DFT results

HSEsol gives Co2FeNi2 (space group R3m) (ε_biax = -1.5% in the (0001) plane) (remark: doubtful: the run may have ended in a false, metastable or unconverged electronic or spin state) a density of electronic states g(E) within roughly 0.2 eV on either side of the Fermi level of 0.439 states/eV per atom, a spin polarization ratio near the Fermi energy of -55.08 % and a largest atomic spin magnetic moment of 3.034 Bohr magnetons.
DFT (r2SCAN) predicts that ordered Cs0.5Rb0.5BrF2 (space group R-3m) has an atomic volume of 22.3 Å³ per atom.